DFT results

* GaAs:Ge ([Ge] = 1×10¹⁴ cm⁻³, ε = +0.3%): effective-mass theory with HSE06 parameters and dopant level, in ionisation statistics freezeout temperature 46.3 K
* TaO(PO4) (space group Cc): r2SCAN meta-GGA calculated band gap 4.21 eV
* FeTiTe (space group F-43m): r2SCAN meta-GGA E_f -0.41 eV per atom
* Ba2Rh (space group Fm-3m): DFT (PBE) ρ_calc 5.79 g cm⁻³, decomposition energy ΔEd (compound minus competing phases) -38 meV per atom, cohesion energy 3.30 eV per atom, density of states at the Fermi energy 1.03 per eV per atom